Calculated properties

Formula & Symmetry & Functional & Remark & Formation energy [eV/atom] \\
\hline
hexagonal Ru$_5$Ta & P-62m, no. 189 & LAK & - & -0.11 \\
tetragonal AuGaNi$_2$ & P4/mmm, no. 123 & SevenNet-0 (machine-learned potential) & - & -0.18 \\
cubic InLaSnSr & F-43m, no. 216 & PET-OMat-S (machine-learned potential) & - & -0.54 \\
YVO4 & Cmcm & PBEsol & - & -3.03 \\
orthorhombic AsSc$_4$Te$_3$ & Cmmm, no. 65 & HSE06 & doubtful: it includes the strain energy of another functional's geometry & -1.38 \\
orthorhombic Hf$_3$Pd$_2$Sb$_6$Ta & Fmm2, no. 42 & PBEsol & - & -0.44 \\
monoclinic CoSiSn & P2$_1$/m, no. 11 & PBEsol & - & -0.28 \\
HfTiNbIn & P4mm & rVV10 & doubtful: it includes the strain energy of another functional's geometry & -0.10 \\
trigonal ordered TiSe$_{1.25}$Te$_{0.75}$ & P3m1, no. 156 & r2SCAN+rVV10 & - & -0.99 \\
Sr2AuO2Br & R-3m & PBEsol & - & -2.09 \\
rhombohedral Mg$_2$Pb$_3$S$_4$Se & R3m, no. 160 & PBEsol & - & -0.71 \\
hexagonal Ni$_2$SbSn & P-6m2, no. 187 & HSE06 & doubtful: it includes the strain energy of another functional's geometry & -0.33 \\